TiSnS3Se [P3m1], under +1.6% of biaxial strain in the (0001) plane | PBE0 (remark: doubtful: the cell's symmetry or starting geometry may have kept it from a lower structure) | theoretical maximum bandgap in the neighbourhood of the Fermi energy: 1.427 eV | theoretical E_gap (HOMO-LUMO): 1.427 eV